DFT results

amorphous InGaZnO4 (cooled at 270 K/ps), O vacancy (charge +1; the missing O was bonded to 2 In and 2 Zn; nearest metals Zn at 1.8 Å, In at 2.0 Å, Zn at 2.1 Å, In at 2.4 Å and Ga at 3.4 Å); LAK on r2SCAN geometries (remark: not checked against measurements; a learned potential made the glass; it may ionize in a larger cell; this form is never the stable one in HSE06); standard deviation of the full EPR spectrum due to In, Ga and H hyperfine splittings 229.8 mT; overall ESR hyperfine broadening from In, Ga and H nuclei (standard deviation σ, single dominant nucleus excluded) 30.6 mT; spin participation ratio (as a fraction of a cell of about 170 atoms) 0.081